Computed values

GGA-PBE run on ReMo3Sb2S4 in Pm finished: density of electronic states g(E) within roughly 0.4 eV on either side of the Fermi level = 0.335 states/eV per atom, alloy formation enthalpy from the P21/m parent compounds Mo₂SbS₂ and Re₂SbS₂ = -12.57 meV/atom
GGA-PBE run on Ta₆SnPb in Pm3̄, #200, In substitutional on Pb, substituted fraction x = 1/4 (remark: doubtful) finished: density of electronic states g(E) within roughly 0.4 eV on either side of the Fermi level = 0.940 states/eV per atom
GGA-PBEsol run on MnCo₂Ge in Fm3̄m, #225 finished: density of electronic states g(E) within roughly 0.4 eV on either side of the Fermi level = 0.408 states/eV per atom, spin polarisation in the vicinity of the Fermi level = 56.05 %, largest single-site spin moment (m_max) = 2.908 μB; vs lab value: ordered moment 3.61 μB (for Mn, spin moment, neutron scattering)
GGA-PBEsol run on IrO2 in P42/mnm, Al substituting for Ir, 1 in 8 finished: density of electronic states g(E) within roughly 0.4 eV on either side of the Fermi level = 0.444 states/eV per atom